Simulation summary

- Mo-doped Cu Σ5 (310)[001] symmetric tilt grain boundary (fcc), area per solute atom of 0.81 nm²: GGA-PBEsol (remark: only its sign in r2SCAN was checked against measurements) Rice-Wang embrittlement energy per solute atom, signed negative for embrittlers and positive for cohesion enhancers, solute not redistributed after cleavage 1.58 eV
- B at the Σ11 (113)[1-10] STGB in bcc Mo, area per solute atom of 0.99 nm²: RPBE (remark: only its sign in r2SCAN was checked against measurements) Rice-Wang ΔW<sub>sep</sub> per solute, most favorable free-surface site on either side of the fracture (< 0 embrittling) 0.84 eV
- H solute at the (21-31) twin boundary in hexagonal close-packed Ru, area per solute atom of 0.93 nm²: r2SCAN meta-GGA (remark: only its sign was checked against measurements; the host has moments that may be an artifact) Rice-Wang ΔW<sub>sep</sub> per solute, most favorable free-surface site on either side of the fracture (< 0 embrittling) -0.56 eV, work of separation with solute minus that without, per area (solute at the most stable site of either fracture surface) -0.10 J/m²